First-principles data

We ran HSE06 on In_{Zn} (next to 12 Zn) in TaZn7 [Fm-3m] (1 in 28) and found that its substitutional energy is 0.35 eV.